Within DD-PBE0 on HSE06 geometries, Ir on Ti's site in rutile TiO2 in P42/mnm (charge 0, spin 1/2, about C2h symmetry, nucleus: Ti with 6 O at 1.92 to 1.99 Å, 3.59 Å from the atom with the most spin, mean of 4 alike) (remark: not checked against measurements) is found to have a CQ(⁴⁷Ti) of -17.4 MHz.